wurtzite cadmium sulphide (-1.2% (0001) biaxial strain) was studied in Stillinger-Weber (force field), where its energy difference ΔE with respect to the unstrained lattice equals 3.152 meV per atom and its mean in-plane stress (negative in compression) equals -1.724 GPa.